Computed values

gas-phase reaction ZnMe(NEt2) → ZnMe + NEt2
functional: r²SCAN-D4//PBE0-D3(BJ)
remark: not checked against measurements
bond dissociation enthalpy (BDE) at 298 K: 279.5 kJ mol⁻¹

gas-phase reaction Nb(NtBu)Cl3 → Nb(NtBu)Cl2 + Cl
functional: ωB97M(2)//PBE0-D3(BJ)
remark: not checked against measurements
bond dissociation enthalpy (BDE) at 298 K: 446.3 kJ mol⁻¹

gas-phase reaction Ti(NMe2)3(hfac) → Ti(NMe2)3 + hfac, hfac: hexafluoroacetylacetonato
functional: ωB97M(2)//PBE0-D3(BJ)
remark: not checked against measurements
bond dissociation enthalpy (BDE) at 298 K: 483.1 kJ mol⁻¹

the gas-phase reaction La(acnac)3 → La(acnac)2 + acnac, acnac: 4-methylamino-3-penten-2-onato
functional: ωB97M(2)//PBE0-D3(BJ)
remark: not checked against measurements; the functionals disagree widely
bond dissociation enthalpy (BDE) at 298 K: 489.8 kJ mol⁻¹

the gas-phase reaction SbH2(OMe) → SbH2 + OMe
functional: ωB97M-V//PBE0-D3(BJ)
remark: not checked against measurements
bond dissociation enthalpy (BDE) at 298 K: 262.4 kJ mol⁻¹
G(products) − G(reactants) at 298 K and 1 bar: 215 kJ mol⁻¹
G(products) − G(reactants) at 500 K and 1 bar: 183 kJ mol⁻¹
G(products) − G(reactants) at 700 K and 1 bar: 151 kJ mol⁻¹

the gas-phase reaction SiMe3Et → SiMe2Et + Me
functional: PBE0-D3(BJ)
bond dissociation enthalpy (BDE) at 298 K: 372.0 kJ mol⁻¹
ΔS of reaction at T = 298 K and p = 1 bar: 170 J/(mol K)

gas-phase reaction Rh(Me-amd)(CO)2 → Rh(CO)2 + Me-amd, Me-amd: N,N'-dimethylacetamidinato
functional: ωB97M(2)//PBE0-D3(BJ)
remark: not checked against measurements; far from the other functionals
bond dissociation enthalpy (BDE) at 298 K: 405.3 kJ mol⁻¹

gas-phase reaction Zr(CF3)Cl3 → ZrCl3 + CF3
functional: ωB97M(2)//PBE0-D3(BJ)
remark: not checked against measurements
bond dissociation enthalpy (BDE) at 298 K: 267.7 kJ mol⁻¹

gas-phase reaction CuF → Cu + F
functional: ωB97M-V//PBE0-D3(BJ)
bond dissociation enthalpy (BDE) at 298 K: 414.4 kJ mol⁻¹
G(products) − G(reactants) at 298 K and 1 bar: 385 kJ mol⁻¹
G(products) − G(reactants) at 500 K and 1 bar: 365 kJ mol⁻¹
G(products) − G(reactants) at 700 K and 1 bar: 344 kJ mol⁻¹

gas-phase reaction HfF3Cl → HfF3 + Cl
functional: PBE0-D3(BJ)
remark: not checked against measurements
bond dissociation enthalpy (BDE) at 298 K: 503.6 kJ mol⁻¹
ΔS of reaction at T = 298 K and p = 1 bar: 133 J/(mol K)

gas-phase reaction SnMe3(nPr) → SnMe3 + nPr
functional: ωB97M-V//PBE0-D3(BJ)
bond dissociation enthalpy (BDE) at 298 K: 277.7 kJ mol⁻¹
G(products) − G(reactants) at 298 K and 1 bar: 223 kJ mol⁻¹
G(products) − G(reactants) at 500 K and 1 bar: 184 kJ mol⁻¹
G(products) − G(reactants) at 700 K and 1 bar: 145 kJ mol⁻¹

gas-phase reaction Zr(NMe2)3(NEt2) → Zr(NMe2)3 + NEt2
functional: r²SCAN-D4//PBE0-D3(BJ)
remark: not checked against measurements
bond dissociation enthalpy (BDE) at 298 K: 339.6 kJ mol⁻¹